First-principles data

Within HSE06 on r2SCAN+rVV10 geometries, polar orthorhombic (Pca21) HfO$_2$ with Sc on 3.12% of the cation sites and H on 1.56% of the anion sites (stress-free, one quasi-random Hf31ScO63H cell, lowest unconstrained path found for polarization reversal in 32 formula units) (remark: not checked against measurements) is found to have a switching barrier of 69.3 meV per formula unit.